{"compound": "AlAs3Ga3Sb", "space_group": "R3m", "system": "(0001) biaxial strain, ε = +2.4%", "method": "N12", "volume [Å³/atom]": 25}
{"compound": "As2Sc3Se", "space_group": "C2/m", "system": "C2/m ordering", "method": "r2SCAN", "density of states within about 0.4 eV of the Fermi level [states/eV per atom]": 0.338, "energy relative to the Immm order [meV/atom]": -0.278}
{"compound": "Au2In2Sb", "space_group": "P3m1", "system": "pressure: 1 GPa", "method": "WC", "density of states within about 0.2 eV of the Fermi level [states/eV per atom]": 0.401}
{"compound": "GeLi2Se4Sr", "space_group": "I-42m", "system": "pressure: 2 GPa", "method": "LDA", "mean electron mass [m_e]": 0.33}
{"compound": "AuFe2Ni4Pd", "space_group": "P4/mmm", "method": "PBEsol+SOC", "calculated band gap [eV]": 0.0}
{"compound": "MoO6W", "system": "free-standing 2D crystal, isotropic in-plane strain of -1%", "method": "PBEsol", "calculated band gap [eV]": 1.0}
{"compound": "Ag3Co3NiRu", "space_group": "P1", "system": "P1-ordered, unlike-pair fraction 40%", "method": "r2SCAN", "remark": "doubtful", "energy of formation [eV/atom]": 0.3}
{"compound": "V2AgO6", "space_group": "P-1", "system": "at 4 GPa", "method": "PBEsol", "lattice constant a [Å]": 3.572, "lattice constant b [Å]": 4.938, "lattice constant c [Å]": 6.511, "density [g/cm³]": 5.131, "mean distance to the nearest neighbour [Å]": 1.765, "shortest distance from O to its first shell of neighbours [Å]": 1.670}
{"compound": "Ag4Bi3Mg4Sb", "space_group": "I4mm", "method": "r2SCAN", "bulk modulus [GPa]": 55}
{"compound": "CdAsI", "space_group": "P21/m", "system": "-3% biaxial strain in the (001) plane", "method": "HSE06+D3(BJ)", "density of states within about 0.2 eV of the Fermi level [states/eV per atom]": 0.115}
{"compound": "C6H2I4", "space_group": "P21/c", "method": "r2SCAN+D3(BJ)", "mean electron mass [m_e]": 1.16}
{"compound": "Sb2Te3", "system": "sheet", "method": "HSE06@PBE", "electron affinity [eV]": 4.0}
{"compound": "AgH4Rb3", "space_group": "Imm2", "method": "N12-SX", "calculated band gap [eV]": 2.9}
{"compound": "Pd4Cu5", "space_group": "I4/mmm", "method": "MACE-MPA-0 (machine-learned potential)", "bulk modulus [GPa]": 145}
{"compound": "Cs2CuRhF6", "space_group": "Fm-3m", "method": "PET-MAD-S 1.6 (machine-learned potential)", "energy of formation [eV/atom]": -2.2}
{"compound": "TaWB", "space_group": "P4/mbm", "method": "r2SCAN", "energy of formation [eV/atom]": -0.5}
{"compound": "ScCu7O12", "space_group": "Im-3", "system": "on the lattice of YCu7O12", "method": "PBEsol+DMFT", "largest lasting moment of a d shell in the paramagnet [μB]": 0.162, "largest instantaneous moment of a d shell [μB]": 0.992, "mass enhancement of the quasiparticles": 1.364}
{"compound": "C3SiTi4 MAX phase", "method": "PBEsol", "density of states within about 0.4 eV of the Fermi level [states/eV per atom]": 0.268}
{"compound": "CHf2S MAX phase", "system": "(0001) biaxial strain, ε = -2%", "method": "BEEF-vdW", "density of states within about 0.2 eV of the Fermi level [states/eV per atom]": 0.172, "energy relative to the unstrained cell [meV/atom]": 12.95, "mean in-plane stress, positive in tension [GPa]": -7.100}
{"compound": "CuSnSb2", "space_group": "I-42d", "system": "-0.75% biaxial strain in the (001) plane", "method": "r2SCAN", "strain normal to the (001) plane [%]": 1.128}
{"compound": "CdGeRb2Se4", "space_group": "C2", "method": "SevenNet-0+D3(BJ) (machine-learned potential)", "remark": "doubtful: it relaxed to a cell whose proportions differ from the given one's by over 8%", "highest zone-centre vibration of the computed cell [cm⁻¹]": 297.6, "energy relative to the I-4 order with 100% unlike pairs [meV/atom]": 29.44}
{"compound": "MnScSi", "space_group": "P4/nmm", "method": "r2SCAN", "remark": "without LO-TO splitting", "top optical phonon [cm-1]": 364}
{"compound": "Sr2HfSnO6", "space_group": "C2/m", "method": "PBEsol", "remark": "doubtful", "hole mass (harmonic mean over directions) [m_e]": 2.051}
{"compound": "La3Pb7", "space_group": "Cmmm", "method": "HSE06", "volume [Å³/atom]": 31}
{"compound": "Al3PtRu2", "space_group": "P4/mmm", "system": "pressure: 5 GPa", "method": "HSE12", "density of states within about 0.2 eV of the Fermi level [states/eV per atom]": 0.171}
{"compound": "Y3Ir2AgIn3", "space_group": "P-62m", "method": "PBEsol", "volume [Å³/atom]": 21}
{"compound": "AlBi2FeO6", "space_group": "P4/mmm", "method": "r2SCAN", "energy of formation [eV/atom]": -1.7}
{"compound": "AuBi", "space_group": "I4/m", "method": "PET-OMAD-S (machine-learned potential)", "volume [Å³/atom]": 26}
{"compound": "C6H14P4O4Te2", "space_group": "P-1", "system": "(001) biaxial strain, ε = -1.2%", "method": "PET-MAD-S 1.6+D3(BJ) (machine-learned potential)", "mean in-plane stress, positive in tension [GPa]": -0.300}
{"compound": "AuFe4Ta", "space_group": "F-43m", "method": "RPA@PBEsol", "remark": "doubtful: it includes the strain energy of another functional's geometry", "energy of formation [eV/atom]": 0.0}
{"compound": "double perovskite Cs2F6InK", "method": "HSE06", "calculated band gap [eV]": 7.8}
{"compound": "AlAsIn3P3", "space_group": "P3m1", "system": "-2.25% equibiaxial strain in (0001), other strain components zero", "method": "DD-r2SCANH", "calculated smallest direct gap [eV]": 1.637}